Task: estimate the r²SCAN + T-matrix and Boltzmann transport result for Si on N's site in wurtzite GaN (P63mc) (neutral, 1 unpaired electron, 1e20 defects/cm³, averaged over directions) (remark: this method missed its lab check; leaves out scattering by the defect's spin or reorientation; the change in the bonds probably reaches beyond the atoms calculated).
Answer: κph at T = 200 K 102 W/(m K), κph at T = 400 K 65.1 W/(m K) and κph at T = 600 K 50.2 W/(m K)

Q: What does PBEsol (partly with r²SCAN force constants) + T-matrix and Boltzmann transport give for the cobalt interstitial (Coᵢ) in c-Si (defect charge +1, spin moment 2 μB, concentration 1·10²⁰ cm⁻³, neglecting scattering by free electrons and holes) (remark: the same calculation in r2SCAN missed its lab check on dopants that give free carriers; leaves out scattering by the defect's spin or reorientation; sensitive to a small gap between the defect's levels)?
A: The κph at T = 200 K is 109 W/(m K), the κph at T = 400 K is 55.5 W/(m K) and the κph at T = 600 K is 37.8 W/(m K).